DFT results

HSE06+D3(BJ) gives Ga<sub>3</sub>BiSb<sub>2</sub>Se<sub>6</sub>Te<sub>3</sub> (P31m, trigonal) (remark: doubtful: it includes the strain energy of another functional's geometry) an excess enthalpy over a mechanical mixture of P3m1 GaSbSe<sub>2</sub>Te and P3m1 GaBiSe<sub>2</sub>Te of -0.413 meV per atom.
HSE06+D3(BJ) gives Ga<sub>3</sub>Bi<sub>2</sub>SbSe<sub>6</sub>Te<sub>3</sub> (P31m, trigonal) (remark: doubtful: it includes the strain energy of another functional's geometry) an excess enthalpy over a mechanical mixture of P3m1 GaSbSe<sub>2</sub>Te and P3m1 GaBiSe<sub>2</sub>Te of -0.276 meV per atom.